{"compound": "inward diffusion of H at the Si-terminated C49-TiSi2(021) surface", "system": "axes a < c < b, the most weakly bound atom of an adsorbed layer of 9.8 H atoms/nm² (8 per cell), with the others left on the surface, from its most stable site on the surface to that up to 2.37 Å deep, no tunneling", "method": "rev-vdW-DF2 + harmonic transition-state theory", "remark": "not checked against measurements; the real surface would probably be partly covered by its own adatoms", "decadic logarithm of the 200 °C rate coefficient in s⁻¹": 1.6, "decadic logarithm of the 300 °C rate coefficient in s⁻¹": 3.6, "decadic logarithm of the 400 °C rate coefficient in s⁻¹": 5.0}
{"compound": "P diffusion into the Si-terminated IrSi(011) surface", "system": "b < a < c, 1.3 P/nm², surface to ≤ 2.15 Å subsurface, most stable sites", "method": "r²SCAN+rVV10 + harmonic transition-state theory on rescaled rev-vdW-DF2 geometries and vibrations", "remark": "not checked against measurements; a lower route may have been missed; the saddle leads to a state with a displaced host atom", "decadic logarithm of the 200 °C rate coefficient in s⁻¹": -14.1, "decadic logarithm of the 300 °C rate coefficient in s⁻¹": -9.5, "decadic logarithm of the 400 °C rate coefficient in s⁻¹": -6.3}